We ran r2SCAN with HSE06 band edges on Ir on Ba's site in tetragonal BaTiO3 (space group P4mm) (remark: the perfect host is probably unstable at 0 K; a charge may not be stable; such peaks were too low in GaN) and found that its emission peak energy for radiative electron capture in charge state +2 is 1.16 eV.
We ran r2SCAN+rVV10 with HSE06 band edges on interstitial Pt in zinc-blende CdTe (space group F-43m) (remark: a lower state may be missing; such peaks were too low in GaN) and found that its emission peak energy for radiative electron capture in charge state +1 is 0.95 eV.
We ran r2SCAN with HSE06 band edges on Pt on Mg's site in MgZn3Se4 (space group P-43m) (an ordered alloy) (remark: such peaks were too low in GaN) and found that its emission peak energy for radiative electron capture in charge state +1 is 1.35 eV.